Within MEAM (force field), 21R-SiC (space group R3m) (+4.5% uniaxial strain along [1-100]) is found to have an energy difference ΔE with respect to the unstrained lattice of 22.65 meV per atom and a tension-positive uniaxial stress of 15.65 GPa. Within CHGNet 0.3.0+D3(BJ) (machine-learned potential), Al3 As1 N1 P1 (space group P3m1) (-2.4% isotropic strain within the (0001) plane) (remark: doubtful: it relaxed to a cell whose proportions differ from the given one's by over 8%) is found to have an energy difference ΔE with respect to the unstrained lattice of 3.409 meV per atom and a ⟨σ∥⟩ (tension positive) of -1.714 GPa. Within rigid-ion Morse (force field), Ba1 O6 Sr1 Zr2 (space group P4/mmm) (+0.75% isotropic strain within the (001) plane) is found to have an energy difference ΔE with respect to the unstrained lattice of 2.120 meV per atom and a ⟨σ∥⟩ (tension positive) of 3.070 GPa. B8N7P (space group Cm) (+1.6% uniaxial strain along [100]) was studied in PET-MAD-S 1.6 (machine-learned potential), where its energy difference ΔE with respect to the unstrained lattice equals 3.959 meV per atom and its tension-positive uniaxial stress equals 11.95 GPa. As4 Ga1 In4 P1 (space group R3m) (under uniaxial strain of +2.4% in the [0001] direction, other dimensions fixed) was studied in DFT-PBEsol, where its energy difference ΔE with respect to the unstrained lattice equals 5.174 meV per atom and its tension-positive uniaxial stress equals 2.600 GPa. ZnSiN2 (zinc silicon nitride) (space group R3m) ((0001) biaxial strain, ε∥ = +1.6%, ε⊥ = 0) was studied in DFT-PBE, where its energy difference ΔE with respect to the unstrained lattice equals 6.430 meV per atom and its ⟨σ∥⟩ (tension positive) equals 6.371 GPa. β-gallium nitride ([111] axis strained uniaxially by +3%) was studied in DFT-PBE, where its energy difference ΔE with respect to the unstrained lattice equals 10.80 meV per atom and its tension-positive uniaxial stress equals 9.828 GPa. Within rigid-ion Morse (force field), Mg1 O3 Zn2 (space group Cm) (under uniaxial strain of +2.4% in the [100] direction, other dimensions fixed) is found to have an energy difference ΔE with respect to the unstrained lattice of 3.614 meV per atom and a tension-positive uniaxial stress of 4.055 GPa. Within DFT (LDA), ordered AlAs0.5Sb0.5 (space group R3m) (-1.5% isotropic strain within the (0001) plane) (remark: doubtful) is found to have an energy difference ΔE with respect to the unstrained lattice of 5.096 meV per atom. Within PET-OMat-S (machine-learned potential), a sheet of CrSiTe3 (+1% biaxial strain in its plane) is found to have an energy difference ΔE with respect to the unstrained lattice of 1.665 meV per atom and an avg. in-plane σ2D (tension > 0) of 0.663 N/m. Within MACE-MPA-0 (machine-learned potential), Al1 Ga2 In1 O6 (space group R3) ((0001) biaxial strain, ε∥ = +1%, ε⊥ = 0) is found to have an energy difference ΔE with respect to the unstrained lattice of 3.136 meV per atom and a ⟨σ∥⟩ (tension positive) of 4.670 GPa. Within CHGNet 0.3.0 (machine-learned potential), Al2 Ga1 P3 (space group Cm) ([001] axis strained uniaxially by +3%) is found to have an energy difference ΔE with respect to the unstrained lattice of 2.790 meV per atom and a tension-positive uniaxial stress of 1.472 GPa. C2 Si1 Ti1 (space group P3m1) (+1.2% isotropic strain within the (0001) plane) was studied in DFT-PBE, where its energy difference ΔE with respect to the unstrained lattice equals 3.889 meV per atom and its ⟨σ∥⟩ (tension positive) equals 4.379 GPa. Within PBE+D3(BJ), Ga2TeSe (space group P3m1) (-1.6% biaxial strain in the (0001) plane) is found to have an energy difference ΔE with respect to the unstrained lattice of 4.723 meV per atom and a ⟨σ∥⟩ (tension positive) of -1.660 GPa. Within MACE-MPA-0 (machine-learned potential), Mo1 N1 W1 (space group P2/m) (under +3% shear between [010] and [100]) is found to have an energy difference ΔE with respect to the unstrained lattice of 2.900 meV per atom and a tangential stress of 2.604 GPa. Within PBE+D3, NaCl (sodium chloride) ([111] axis strained uniaxially by -1.5%) is found to have an energy difference ΔE with respect to the unstrained lattice of 0.533 meV per atom and a tension-positive uniaxial stress of -0.455 GPa. Within DFT-PBE, SnGe2Se3 (space group Cm) (+0.8% biaxial strain in the (001) plane) is found to have an energy difference ΔE with respect to the unstrained lattice of 0.591 meV per atom and a ⟨σ∥⟩ (tension positive) of 0.507 GPa. K2NiF4-type strontium orthotitanate ((100) biaxial strain, ε∥ = +1.5%, ε⊥ = 0) was studied in rigid-ion Morse (force field), where its energy difference ΔE with respect to the unstrained lattice equals 5.090 meV per atom and its ⟨σ∥⟩ (tension positive) equals 3.759 GPa. Within DFT-PBEsol, ordered GeS0.5Te0.5 (space group Cm) (-3% isotropic strain within the (100) plane) is found to have an energy difference ΔE with respect to the unstrained lattice of 13.84 meV per atom and a ⟨σ∥⟩ (tension positive) of -3.296 GPa. I1 Se8 V2 (space group I422) ([110] axis strained uniaxially by -1.5%) was studied in DFT-PBE, where its energy difference ΔE with respect to the unstrained lattice equals 0.337 meV per atom and its tension-positive uniaxial stress equals -0.323 GPa. Gd2CuO4 (gadolinium cuprate) (space group I4/mmm) ([110] axis strained uniaxially by -0.5%) was studied in MACE-MPA-0 (machine-learned potential), where its energy difference ΔE with respect to the unstrained lattice equals 0.281 meV per atom and its tension-positive uniaxial stress equals -1.388 GPa. Mg2CdZnSe4 (space group P4/mmm) (-0.75% biaxial strain in the (110) plane) was studied in DFT-r2SCAN, where its energy difference ΔE with respect to the unstrained lattice equals 1.029 meV per atom and its ⟨σ∥⟩ (tension positive) equals -1.071 GPa. Mg1 O6 Zn5 (space group P3m1) (-3% isotropic strain within the (10-10) plane) was studied in DFT-PBEsol, where its energy difference ΔE with respect to the unstrained lattice equals 12.11 meV per atom and its ⟨σ∥⟩ (tension positive) equals -5.178 GPa. Within DFT-PBEsol, Al1 Ga1 In1 N3 (space group Cm) (-1% isotropic strain within the (001) plane) is found to have an energy difference ΔE with respect to the unstrained lattice of 2.459 meV per atom and a ⟨σ∥⟩ (tension positive) of -3.106 GPa. Within r2SCAN+rVV10, MgCo2O4 (magnesium cobaltite) (space group Pmmn) (-3.6% isotropic strain within the (100) plane) is found to have an energy difference ΔE with respect to the unstrained lattice of 31.49 meV per atom and a ⟨σ∥⟩ (tension positive) of -15.62 GPa. Within DFT-PBE, BaSrTi2O6 (space group P4mm) (+1.2% uniaxial strain along [100]) is found to have an energy difference ΔE with respect to the unstrained lattice of 1.144 meV per atom and a tension-positive uniaxial stress of 2.390 GPa. BN (boron nitride) (space group Fmm2) ([010] axis strained uniaxially by -2%) was studied in GFN1-xTB (tight binding), where its energy difference ΔE with respect to the unstrained lattice equals 0.137 meV per atom and its tension-positive uniaxial stress equals -0.249 GPa. Ga2AlP3 (space group P3m1) (-1% uniaxial strain along [0001]) was studied in DFT-PBEsol, where its energy difference ΔE with respect to the unstrained lattice equals 1.052 meV per atom and its tension-positive uniaxial stress equals -1.576 GPa. Within DFT (LDA), PbZrO3 (lead zirconate) (space group Amm2) (-1% isotropic strain within the (010) plane) is found to have an energy difference ΔE with respect to the unstrained lattice of 2.055 meV per atom and a ⟨σ∥⟩ (tension positive) of -2.362 GPa. Within GFN1-xTB (tight binding), ZnCdGa4O8 (space group F-43m) (-4.5% biaxial strain in the (001) plane, other dimensions held) is found to have an energy difference ΔE with respect to the unstrained lattice of 31.41 meV per atom and a ⟨σ∥⟩ (tension positive) of -10.42 GPa. Within DFT-PBEsol, Cr1 F5 Ga1 (space group Immm) (+1.5% isotropic strain within the (010) plane) (remark: doubtful) is found to have an energy difference ΔE with respect to the unstrained lattice of 4.396 meV per atom. Within DFT-PBEsol, Ba2SrPbO (space group P4/mmm) (+3.6% biaxial strain in the (001) plane) (remark: doubtful) is found to have an energy difference ΔE with respect to the unstrained lattice of 16.04 meV per atom.